crystal & symmetry & theory & result \\
\hline
Bi₂ZnO₆ & P4₂/mnm, No. 136 & DFT-r2SCAN & volume 12.8 Å^3/atom \\
CsNaSn₂Se₅ & C2, No. 5 & r²SCAN+rVV10 & enthalpy of formation -0.81 eV atom⁻¹ \\
NaBH₄S₄ & Cc, No. 9 & DFT-r2SCAN & enthalpy of formation -0.47 eV atom⁻¹ \\
Tb₂CF₂ & P-3m1, No. 164 & DFT-r2SCAN & volume 14.9 Å^3/atom \\